Calculated properties

LDA predicts that a sulfur dopant on a phosphorus site (4-fold site) in orthorhombic tungsten diphosphide (1 in 24) has an average DOS within approximately ±0.4 eV of the Fermi level of 0.191 states/eV per atom.

LDA predicts that a neutral missing silicon atom in Cu4Nb4TaSi4 (space group I4/m, tetragonal) (26-atom cell) has an average DOS within approximately ±0.4 eV of the Fermi level of 0.457 states/eV per atom.

PBEsol gives Zr2Mg3 (space group R-3m, rhombohedral) an average DOS within approximately ±0.4 eV of the Fermi level of 0.802 states/eV per atom, a C11 of 93.26 GPa, a C12 of 31.55 GPa, a C13 of 28.43 GPa, a C33 of 116.0 GPa and a C44 of 17.68 GPa.

TM predicts that a hafnium dopant on a vanadium site (site 2 of 2) in MoWV2Si8 (space group P2/m, monoclinic) (1 in 4) has an average DOS within approximately ±0.4 eV of the Fermi level of 0.300 states/eV per atom.

HSE03 gives WRhCo2 (space group Amm2) an average DOS within approximately ±0.4 eV of the Fermi level of 0.435 states/eV per atom, a degree of spin polarisation around E_F of 7.15 % and a largest local spin magnetic moment μ_spin of 1.618 μ_B.

r²SCAN gives a germanium dopant on a tin site (site 1 of 3) in Sn6V6La (space group P6/mmm, hexagonal) (1 in 18) an average DOS within approximately ±0.4 eV of the Fermi level of 0.604 states/eV per atom.

r²SCAN gives a tantalum dopant on a niobium site in NbTi2B4 (space group Immm, orthorhombic) (1 in 5) an average DOS within approximately ±0.4 eV of the Fermi level of 0.283 states/eV per atom.

PBEsol predicts that TaTiCrC3 (space group Cm, monoclinic) has an average DOS within approximately ±0.4 eV of the Fermi level of 0.359 states/eV per atom and a largest local spin magnetic moment μ_spin of 1.023 μ_B.

HSE03 predicts that Al19MgMo4 (space group P1, triclinic) (close pair) has an average DOS within approximately ±0.4 eV of the Fermi level of 0.166 states/eV per atom.

PBEsol predicts that Pd substituting for Ru (site 7 of 9) in Ru9Ir7 (space group P3m1) (3.7% Pd) has an average DOS within approximately ±0.4 eV of the Fermi level of 0.931 states/eV per atom.

AM05 gives PdPtRhTi (space group P-1, triclinic) an average DOS within approximately ±0.4 eV of the Fermi level of 0.642 states/eV per atom.

optPBE-vdW predicts that Fe2Ba2OSe2F2 (space group I4/mmm, tetragonal) has an average DOS within approximately ±0.4 eV of the Fermi level of 0.424 states/eV per atom, a degree of spin polarisation around E_F of -38.22 % and a largest local spin magnetic moment μ_spin of 3.410 μ_B.

vdW-DF-C09 predicts that a cadmium dopant on a silver site in AgPt2Sc (space group I4/mmm, tetragonal) (1 in 8) has an average DOS within approximately ±0.4 eV of the Fermi level of 0.354 states/eV per atom.

BEEF-vdW predicts that Ge substituting for Ga (8-fold site) in BaGa3Al4 (space group P4/mmm) (1 in 24) has an average DOS within approximately ±0.4 eV of the Fermi level of 0.241 states/eV per atom.

HSE06 gives a neutral Cr-on-N antisite in Cr3N (space group P312) (24-atom cell) an average DOS within approximately ±0.4 eV of the Fermi level of 0.597 states/eV per atom.

LDA predicts that Sc4SbBi3 (space group P2/c, monoclinic) has an average DOS within approximately ±0.4 eV of the Fermi level of 0.239 states/eV per atom.

r²SCAN+SOC predicts that SnPd4 (space group Fdd2, orthorhombic) has an average DOS within approximately ±0.4 eV of the Fermi level of 0.547 states/eV per atom.

r²SCAN predicts that a platinum dopant on a silicon site (site 3 of 3) in beta′-Mg9Si5 (1 in 10) has an average DOS within approximately ±0.4 eV of the Fermi level of 0.228 states/eV per atom.

PBEsol predicts that Ru2La2GeSi (space group P4mm, tetragonal) has an average DOS within approximately ±0.4 eV of the Fermi level of 0.696 states/eV per atom.

optB88-vdW gives a neutral missing scandium atom in HfSc2N2 (space group R-3m, rhombohedral) (35-atom cell) an average DOS within approximately ±0.4 eV of the Fermi level of 0.550 states/eV per atom.

LDA predicts that an indium dopant on a germanium site (site 2 of 2) in La5Ge2Sb (space group Fmmm, orthorhombic) (1 in 8) has an average DOS within approximately ±0.4 eV of the Fermi level of 1.089 states/eV per atom.

HSE06 gives a germanium dopant on an indium site (site 2 of 3) in In6Co (space group P4/mmm, tetragonal) (1 in 24) an average DOS within approximately ±0.4 eV of the Fermi level of 0.491 states/eV per atom.

SOGGA11 predicts that a neutral missing palladium atom in Pd2Y3Si3 (space group P21/m, monoclinic) (32-atom cell) has an average DOS within approximately ±0.4 eV of the Fermi level of 0.418 states/eV per atom.

r²SCAN+D3(BJ)+SOC gives a zirconium dopant on a titanium site in Nb3Ta2TiC3 (space group R3, rhombohedral) (1 in 4) an average DOS within approximately ±0.4 eV of the Fermi level of 0.494 states/eV per atom.